Calculated properties

Q: What does transition-state theory on HSE06-D3(BJ)//r2SCAN+rVV10 give for the reaction OctSH → C8H17S* + H* (by S-H scission, opening one of the surface's Si-O bonds; OctSH = 1-octanethiol) on amorphous SiO2 with 4.1 OH per nm² (2.90 nm² cell, gas at 10 Pa) (remark: r2SCAN+rVV10 missed its lab check on sticking probabilities; a lower path may exist; one patch of a glass that a learned potential made; the slab has a lower form; with estimated vibrations)?
A: The Arrhenius E_a of the reaction from the adsorbed state at 250 °C is 1.84 eV, the log10 k_fwd (k_fwd in s⁻¹, adsorbed reactant) at 250 °C is -5.7, the log10 of the rate constant of the reverse reaction in s⁻¹ at 250 °C is 2.3 and the log10 of forward reaction events per site per second at 250 °C, disregarding the reverse reaction is -9.5.

Q: What does transition-state theory on rev-vdW-DF2//r2SCAN+rVV10 give for the reaction HfCp2Me2 → Hf(C5H5)2Me* + Me* (HfCp2Me2 = bis(cyclopentadienyl)dimethylhafnium) at a full inhibitor layer of pyridine (bound by pyridine → C5H4N* + ½ H2; 4.7 per nm²) on clean W(110) surface (cell footprint 1.48 nm², gas pressure set to 10 Pa) (remark: not checked against measurements; a higher saddle may lie on the way; the reference layer relaxed to a lower form; with estimated vibrations)?
A: The Arrhenius E_a of the reaction from the adsorbed state at 250 °C is 3.12 eV, the log10 k_fwd (k_fwd in s⁻¹, adsorbed reactant) at 250 °C is -20.0, the log10 of the rate constant of the reverse reaction in s⁻¹ at 250 °C is -6.0 and the log10 of the reactive sticking probability at 250 °C is -33.3.